{"formula": "splitting of a free POBr2 molecule into neutral PBr2 and O fragments", "xc": "B2GP-PLYP-D3(BJ)//ωB97X-D3(BJ)", "remark": "not checked against measurements", "bond dissociation energy at 0 K [eV]": 4.80}
{"formula": "reaction Co(Cp)* → Co(cyclo[CCHCHCHCH])* + H* on Co/Si-terminated CoSi(100)", "xc": "harmonic transition-state theory on r²SCAN+rVV10//rev-vdW-DF2", "remark": "the same calculation in rev-vdW-DF2 missed its lab check on barriers; the slab's lower magnetic state isn't used", "log10 of the forward rate constant in s⁻¹ (200 °C)": 4.5, "log10 of the forward rate constant in s⁻¹ (300 °C)": 5.9, "log10 of the forward rate constant in s⁻¹ (400 °C)": 6.9, "log10 of the backward rate constant in s⁻¹ (300 °C, per site at unit coverages)": 11.1}
{"formula": "the gas-phase ion-pair formation e⁻ + PtCl3 → PtCl2⁺ + Cl⁻ + e⁻", "xc": "B2GP-PLYP-D3(BJ)//ωB97X-D3(BJ)", "remark": "not checked against measurements", "thermochemical threshold energy at 0 K [eV]": 8.82}
{"formula": "encounter complex for gas-phase conversion of MoO2Cl2 and Al(C2H5)3 into MoO2(C2H5)Cl and Al(C2H5)2Cl by ligand exchange", "case": "spin multiplicity 1", "xc": "PW6B95-D3(BJ)//ωB97X-D3(BJ)", "remark": "not checked against measurements", "enthalpy at 298 K relative to the separated reactants [kJ/mol]": -58.8}
{"formula": "Y2Ni12P7", "sg": "P-6", "case": "at the r2SCAN equilibrium geometry", "xc": "HSE06 + Boltzmann transport with a constant relaxation time", "remark": "the same calculation in r2SCAN missed its lab check on Hall coefficients for a constant mean free path; so anisotropic that a polycrystal's value can lie far from the mean", "ordinary weak-field Hall coefficient at 295 K (negative if electron-like) (field along a) [×10⁻¹⁰ m³/C]": 2.83, "ordinary weak-field Hall coefficient at 295 K (negative if electron-like) (field along c) [×10⁻¹⁰ m³/C]": -10.7, "ordinary weak-field Hall coefficient at 295 K (negative if electron-like) (averaged over directions) [×10⁻¹⁰ m³/C]": -1.69}
{"formula": "HCl adsorbed on H-terminated Ge(111), with one H on each top Ge atom", "case": "non-dissociative adsorption, θ = 0.80 nm⁻²", "xc": "r²SCAN+rVV10", "remark": "not checked against measurements", "adsorption energy (negative if bound) [eV]": -0.13}
{"formula": "electron-impact cracking of VO(NH2)3 gas to V(NH2)3⁺ + O + 2e⁻", "xc": "CCSD(T)//ωB97X-D3(BJ)", "remark": "not checked against measurements; some of this molecule's thresholds have a large triples correction", "thermochemical threshold energy at 0 K [eV]": 13.51}
{"formula": "the aqueous cleavage of the Si-O bond of Si(OH)3-OAs(OH)2 (a cluster model of arsenic-doped oxide) by water (helped by H3PO4)", "case": "3 further explicit waters, etchant at 1 mol/L, associative path", "xc": "LC-ωPBE-D3(BJ)/SMD//B3LYP-D4", "remark": "this method missed its lab check; the change with temperature is unreliable", "log10 of the Eyring rate per bond in s⁻¹ (80 °C, 1 mol/L of etchant)": 0.4, "log10 of the Eyring rate per bond in s⁻¹ (160 °C, 1 mol/L of etchant)": 0.6}
{"formula": "amorphous mixed oxide of indium, gallium and zinc in the atomic proportions 3:1:2", "case": "O atom (bonded to 1 In, 1 Ga and 1 Zn; 2.85 Å from the defect) at an O vacancy holding one H (charge -1; as H on metal; the missing O was bonded to 2 In and 1 Ga; nearest metals Ga at 1.8 Å, In at 2.2 Å, In at 2.4 Å, Ga at 3.4 Å and Zn at 3.5 Å)", "xc": "LAK on r²SCAN geometries", "remark": "such values missed their lab check; a learned potential made the glass; it may ionize in a larger cell; metals trap two of the electrons, and in HSE06 such forms are almost never as stable as charge +1", "quadrupole coupling C_Q of ¹⁷O [MHz]": 4.81}
{"formula": "hexagonal zirconium diboride", "sg": "P6/mmm, No. 191", "case": "copper substitutional on boron, chemical potentials bounded by the elemental phases or spontaneous vacancy formation, competing compounds not considered", "xc": "optB86b-vdW on r²SCAN geometries", "remark": "not checked against measurements; may not be converged with the cell's size", "solution energy (Zr-rich, Cu from bulk Cu) [eV]": 0.93, "solution energy (B-rich, Cu from bulk Cu) [eV]": 2.51}
{"formula": "O-site vacancy in amorphous quaternary In–Ga–Zn–O, In:Ga:Zn = 1:3:2", "case": "mean across sites", "xc": "HSE06", "remark": "a learned potential made the glass; not checked against measurements; the RPA puts such levels lower in energy", "transition level below conduction band (+2/0) [eV]": 0.30, "transition level below conduction band (+2/0, after any downhill hop at each charge) [eV]": 0.15, "transition level below conduction band (+2/0, with both charges kept at one site) [eV]": 0.39}
{"formula": "amorphous HfO2", "case": "reaction Hf-O + NH3 → Hf-NH2 + H-O of one molecule with one Hf-O bond, at one 2.2 Å bond picked as typical, with the attacked Hf bonded to 6 O, and the leaving O to 4 Hf at angles of 99°, 102° and 105° to the bond, at the transition state", "xc": "r²SCAN+rVV10", "remark": "a learned potential made the glass; other bonds change too; the attacked bond doesn't fully break", "Bader charge of the attacked Hf [e]": 2.63, "Bader charge of the leaving O [e]": -1.35, "Bader charge of the molecule's N [e]": -1.43, "Bader charge of the transferred H [e]": 0.58}